| Compound | Space group | Theory | Result |
|---|---|---|---|
| GdIrSb | Pnma | r²SCAN | V/N 21.6 Å³ per atom |
| SbSrTh | I4/mmm | r2SCAN+rVV10 | calculated band gap 0.00 eV |